Zr3TiIn3Se8 (R-3m), neutral Ne interstitial, 30-atom cell by MVS -> density of states N(E) averaged over approximately EF ± 0.4 eV 0.562 states/eV per atom